formula, space group, theory, formation energy [eV/atom]
orthorhombic nickel pyrophosphate (Ni2P2O7), "Fdd2, orthorhombic", r2SCAN+U, -2.07